DFT results

formula & space group & system & method & calculated minimum direct energy gap [eV] \\
\hline
BaSrSnS4 & Ama2 & - & DFT-HSE06 & 3.52 \\
Na$_{5}$Cu$_{2}$Ni$_{3}$O$_{10}$ & C2/m & - & r2SCAN+U & 0.71 \\
potassium trifluorostannate(II) & Pnma & no spin & DFT-r2SCAN & 2.54 \\
KMgP & P6$_{3}$/mmc & no spin & DFT-r2SCAN & 1.59 \\